Formula; Case; Functional; Remark; Result
hydroxylated α-cristobalite SiO₂(101) (single silanols, 4.9 OH/nm²); band of the Si-O stretch of OH bonded to Hf and Si (one mode per cell) at the reacting site before the step O-HfCl3* + H2Se → O-HfCl2(SeH)* + HCl (earlier: HfCl4 binds at O-H and loses Cl as HCl), slab model with a cell area of 1.6 nm²; HSE06-D3(BJ); "not checked against measurements; less sure, as it couples to atoms that were held"; IR intensity per cell with the field normal to the surface 50 km/mol
hydroxylated monoclinic HfO₂(1̄11) slab carrying 2.3 bridging and 2.3 terminal OH groups per square nanometer; "band of the rock of CH3 bonded to In (the lower in wavenumber of 2 such; 2 modes per cell) at the reacting site after the step O-H* + InMe3 → O-InMe2* + CH4, slab model with a cell area of 1.3 nm²"; PBEsol; "not checked against measurements; another conformer than in r2SCAN+rVV10; noisy force constants; the product may have lower forms; rough, from few k-points"; integrated IR absorption intensity per cell, summed over both in-plane polarisations 120 km/mol
bare amorphous InGaZnO4; band of the symmetric C-H stretch of CH3 bonded to Ga (one mode per cell) at the reacting site before the step AlMe2* → AlMe* + Me* (earlier: AlMe3 monomer dissociates at its bond to Me), 1.2 nm² cell; rev-vdW-DF2; "not checked against measurements; one small patch, and a learned potential made the glass"; IR intensity per cell with the field normal to the surface 1.3 km/mol
otherwise H-covered Si(001)-2×1; band of the antisymmetric deformation of GeH3 bonded to Ge (2 modes per cell) at the reacting site after the step Ge2H6(g) → Ge2H5* + H* (at the two atoms of one dimer (bare Si and bare Si)), 2.4 nm² cell; PBEsol; "not checked against measurements; the product may have lower forms"; IR intensity per cell with the field normal to the surface 17 km/mol
β-Si₃N₄(0001) with NH₂ and NH coverages of 6.0 and 6.0 nm⁻²; band of the rock of NH2 bonded to two Si (one mode per cell) at the reacting site after the step N-H* + MoF6 → N-MoF5* + HF, slab model with a cell area of 1.5 nm²; rev-vdW-DF2; "not checked against measurements; other bonds also changed, which the equation doesn't show; the product may have lower forms"; IR intensity per cell with the field normal to the surface 3.6 km/mol
bare molybdenum (110) substrate; band of the rock of CH3 bonded to O (2 modes per cell) at the reacting site before the step OMe* → H2C=O* + H* (earlier: OMe is adsorbed alone), slab model with a cell area of 1.1 nm²; PBEsol; not checked against measurements; IR intensity per cell with the field normal to the surface 0.1 km/mol
bare Ru(0001); "band of the bend of CH bonded to two C and Ru (the 7th highest in wavenumber of 7 such; 6 modes per cell) at the reacting site after the step RuCp2 → Ru(C5H5)* + C5H5*, 1.0 nm² cell"; rev-vdW-DF2; "not checked against measurements; the product may have lower forms"; IR intensity per cell with the field normal to the surface 41 km/mol
bare iridium (111) substrate; "band of the skeletal bend at N bonded to two C and two Ir (mixed with the skeletal bend at Ir bonded to 9 Ir and N; the 3rd highest in wavenumber of 3 such; one mode per cell) at the reacting site before the step NMe2* + H* → HNMe2 (earlier: HNMe2 dissociates at a bond to H), slab model with a cell area of 1.0 nm²"; r2SCAN+rVV10; not checked against measurements; IR intensity per cell with the field normal to the surface 0.0 km/mol
bare rhodium (111) substrate; "band of the in-plane vibration of H bonded to three Rh (the lower in wavenumber of 2 such; one mode per cell) at the reacting site after the step H2O → OH* + H* (H2O dissociates at a bond to H), slab model with a cell area of 1.0 nm²"; r2SCAN+rVV10; "not checked against measurements; the product may have lower forms"; IR intensity per cell with the field normal to the surface 0.0 km/mol
bare monoclinic WO₃ (001) slab; band of the symmetric Mo-O stretch of O bonded to Mo and W (one mode per cell) at the reacting site after the step MoO2Cl2 → MoO2Cl* + Cl*, slab model with a cell area of 1.1 nm²; PBEsol; "not checked against measurements; the product may have lower forms"; IR intensity per cell with the field normal to the surface 150 km/mol